Simulation summary

Task: estimate the r2SCAN result for the (0001) face of hexagonal V-Pd compound VPd3 (space group P63/mmc, hexagonal) (8.8 Å film).
Answer: surface energy γ 1.64 J/m^2

Q: What does SevenNet-l3i5 (machine-learned potential) give for the (110) surface of Ir2Ni5Ga (space group Fmmm) (4.2 Å film)?
A: The surface energy γ is 1.91 J/m^2.

Task: estimate the HSE12 result for the (10-10) face of hexagonal Ti-Ta-Al compound TiTaAl (space group P63/mmc, hexagonal) (15.8 Å film) (remark: doubtful: it includes the strain energy of another functional's geometry).
Answer: surface energy γ 2.76 J/m^2

Task: estimate the r2SCAN result for the (100) surface of SrCrMn2F8 (space group Cmmm) (10.5 Å film) (remark: not the ground state).
Answer: surface energy γ 0.44 J/m^2

Task: estimate the r2SCAN result for the (010) surface of BaCaSi (space group Pnma) (10.0 Å film).
Answer: surface energy γ 0.69 J/m^2

Task: estimate the PBEsol result for the (110) surface of Ge4C (space group C2/m) (14.4 Å film).
Answer: surface energy γ 0.89 J/m^2

Q: What does r2SCAN give for the (100) surface of SrInAlTe4 (space group P4/nbm) (4.1 Å film)?
A: The surface energy γ is 0.22 J/m^2.

Task: estimate the r²SCAN+rVV10 result for the (010) face of orthorhombic Mn-Fe-Co compound Mn5FeCo6 (space group Cmmm, orthorhombic) (17.9 Å film) (remark: doubtful: it includes the strain energy of another functional's geometry).
Answer: surface energy γ 2.74 J/m^2

Q: What does HSE06 give for the (10-10) face of rhombohedral Mg-Ti-Rh compound Mg3TiRh4 (space group R-3m, rhombohedral) (5.0 Å film) (remark: doubtful: it includes the strain energy of another functional's geometry)?
A: The surface energy γ is 2.02 J/m^2.

Task: estimate the GAM result for the (110) face of tetragonal Hf-Mn-Ir compound Hf3Mn2Ir (space group P4/mmm, tetragonal) (8.9 Å film) (remark: doubtful: it includes the strain energy of another functional's geometry).
Answer: surface energy γ 2.03 J/m^2

Q: What does PET-OMat-S (machine-learned potential) give for the (11-20) face of rhombohedral zirconium niobium chromium carbide (ZrNb2CrC4) (space group R3m, rhombohedral) (4.7 Å film)?
A: The surface energy γ is 2.73 J/m^2.

Task: estimate the PBEsol result for the (110) face of cubic Li-Nb-Os-Sn compound LiNbOsSn (space group F-43m, cubic) (11.1 Å film).
Answer: surface energy γ 2.15 J/m^2

Q: What does r2SCAN give for the (11-20) face of rhombohedral strontium lead selenide (SrPbSe2) (space group R-3m, rhombohedral) (4.4 Å film)?
A: The surface energy γ is 0.41 J/m^2.

Task: estimate the r²SCAN+rVV10 result for the (100) face of monoclinic Ru-Ir-Co compound Ru2Ir3Co2 (space group C2/m, monoclinic) (13.0 Å film).
Answer: surface energy γ 2.94 J/m^2

Q: What does r2SCAN give for the (110) face of cubic Sc-Zr-Zn compound ScZrZn2 (space group Fm-3m, cubic) (9.3 Å film)?
A: The surface energy γ is 1.58 J/m^2.

Q: What does HISS give for the (10-10) face of hexagonal Ba-Cu-Zn compound Ba2CuZn (space group P63/mmc, hexagonal) (11.6 Å film) (remark: doubtful: it includes the strain energy of another functional's geometry)?
A: The surface energy γ is 0.54 J/m^2.

Task: estimate the r2SCAN result for the (100) face of tetragonal lanthanum tin selenide (La4SnSe3) (space group I4/mmm, tetragonal) (9.2 Å film).
Answer: surface energy γ 0.56 J/m^2

Q: What does BEEF-vdW give for the (001) face of orthorhombic Ti-V-Rh compound Ti5VRh6 (space group Immm, orthorhombic) (6.0 Å film) (remark: doubtful: it includes the strain energy of another functional's geometry)?
A: The surface energy γ is 2.08 J/m^2.

Q: What does optB86b-vdW give for the (100) face of tetragonal hafnium titanium nickel silicide (HfTiNiSi2) (space group I-4m2, tetragonal) (9.5 Å film) (remark: doubtful: it includes the strain energy of another functional's geometry)?
A: The surface energy γ is 1.90 J/m^2.

Q: What does PBEsol give for the (11-20) face of rhombohedral strontium hexafluorotitanate (SrTiF6) (space group R-3m, rhombohedral) (10.7 Å film)?
A: The surface energy γ is 0.12 J/m^2.

Q: What does r2SCAN give for the (001) face of tetragonal barium gold oxide (Ba2AuO4) (space group I4/mmm, tetragonal) (12.9 Å film)?
A: The surface energy γ is 0.55 J/m^2.

Q: What does r2SCAN give for the (100) face of orthorhombic Ca-Zn compound Ca2Zn3 (space group Immm, orthorhombic) (4.4 Å film)?
A: The surface energy γ is 0.86 J/m^2.

Q: What does r2SCAN give for the (10-10) face of hexagonal Th-Ir-Al compound ThIrAl (space group P-62m, hexagonal) (18.5 Å film)?
A: The surface energy γ is 1.60 J/m^2.

Q: What does HSEsol give for the (110) face of tetragonal Cr-Al compound CrAl (space group P4/nmm, tetragonal) (12.6 Å film) (remark: doubtful: it includes the strain energy of another functional's geometry)?
A: The surface energy γ is 2.23 J/m^2.